Simulation summary

| Formula | Case | Method | Remark | Result |
|---|---|---|---|---|
| *CH₂C(O)CHNCH₂O + *O → *CH₂C(O)CHNCHO + *OH on Cu(111) | - | optB88-vdW//rev-vdW-DF2 | not checked against measurements | energy change of the surface reaction, each species adsorbed on its own -0.49 eV |
| hydroxylated rutile SnO₂(110) with 4.7 terminal OH and 4.7 μ-OH per nm² | reaction O-H* + O-InMe2* → (O)2InMe* + CH4 (later ligand exchange; following O-H* + InMe3 → O-InMe2* + CH4; the grafted In is bonded to one O and one OH of the surface), 1.29 nm² cell | r²SCAN+rVV10 | not checked against measurements; sensitive to the slab's thickness | ΔE_rxn (separated products) -0.35 eV; ΔE_r to the adsorbed product state, prior to desorption -0.55 eV; E_des (product) 0.19 eV |
| the reaction Al(N(CH3)2)2(MeCp)* → Al(N(CH3)2)(MeCp)* + N(CH3)2* on Al/Sc-terminated Al3Sc(111) | - | optB88-vdW//rev-vdW-DF2 | this method puts whole depositions too far uphill | energy change of the surface reaction, each species adsorbed on its own -0.10 eV |
| H-passivated Si(100)-2×1 with each dimer atom bonded to one H | reaction Si-H* + Ru(dmbd)(CO)3 → Si-Ru(CO)3(dmbd·H)* (Ru(dmbd)(CO)3 = tricarbonyl(2,3-dimethylbutadiene)ruthenium), 1.18 nm² cell | rev-vdW-DF2//r²SCAN+rVV10 | not checked against measurements | reaction energy from the separated reactants to the adsorbed products -0.20 eV |
| otherwise H-terminated Ge(110) | reaction Cl* + H* → HCl(g) (recombinative desorption) at two bonded surface atoms (Ge-Cl and Ge-H), 1.36 nm² cell | RPBE//r²SCAN+rVV10 | not checked against measurements | ΔE_rxn (separated products) 1.34 eV; ΔE_r to the adsorbed product state, prior to desorption 1.45 eV; E_des (product) -0.11 eV |
| CHCHCHC* dissociation into CHCHC* + CH* on the silicon-terminated (210) surface of TiSi (b < c < a setting) | - | RPBE//rev-vdW-DF2 | not checked against measurements | energy change of the surface reaction, each species adsorbed on its own 0.61 eV |
| clean tungsten (110) surface | reaction Hf(OiPr)4 → C12H27HfO4* + H* (by C-H scission; Hf(OiPr)4 = tetraisopropoxohafnium) at a full inhibitor layer of aniline (bound by aniline → C6H6N* + ½ H2; 2.0 per nm²), 1.48 nm² cell | rev-vdW-DF2//r²SCAN+rVV10 | not checked against measurements; no path to this product was searched | reaction energy from the separated reactants to the adsorbed products -1.59 eV |
| the reaction CH2NH2* → CH2* + NH2* on Ni(111) | - | rev-vdW-DF2 | not checked against measurements | energy change of the surface reaction, each species adsorbed on its own -0.10 eV |